AgLu₂OF₅ in Pm by a learned potential, which relaxed it where DFT didn't => volume, as a learned potential alone relaxes it 11.84 Å³ per atom, formation energy, as a learned potential alone relaxes it -3.610 eV per atom, energy above rivals, as a learned potential alone relaxes it 60 meV per atom
ThMnSiN in P4/nmm by r2SCAN => density 7.61 g/cm³, energy above competing phases 58 meV/atom, cohesive energy 5.70 eV/atom, states at Fermi level 0.21 per eV per atom
Zn3Sn2ON4 in Cmc21 by r2SCAN => volume 13 Å³ per atom
Lu2AgNbO6 in Pnnm by HSE06 => calculated least direct gap 4.09 eV, density 7.96 g/cm³, energy above competing phases 53 meV/atom
brannerite-type MnV2O6 in C2/m by r2SCAN (remark: the magnetic order is undecided) => largest atomic moment 3.94 μB, magnetisation 0.00 T, lead of parallel spins over the best other order -1 meV per magnetic atom
NiTaTe in P21/m by PBE => net magnetic moment 0.0 μB per atom
BaAu₂H₈ in I4/mmm by r2SCAN => calculated least direct gap 1.73 eV
Cs2PdBi2 in Cmcm by r2SCAN => net magnetic moment 0.0 μB per atom